First-principles data

Crystal & Space group & Case & Method & Remark & Result \\
\hline
tetragonal Cs2Ba2AsSb & P4mm & - & PBEsol & - & elastic-constant Debye temperature TD 100.9 K \\
half-Heusler HfPtGe & F-43m & - & LDA (VWN) & doubtful & average electron effective mass 0.28 m_e \\
orthorhombic ScNbO4 (scandium orthoniobate) & Cmc21 & (001) plane strained biaxially by +2.4% & r2SCAN & without LO-TO splitting & highest phonon wavenumber at q = 0 (without LO–TO splitting) 942 cm-1 \\
TiNb2Mn & Immm & - & HSE06 & - & softest optical mode frequency at q = 0 (negative if unstable) 167.9 cm-1 \\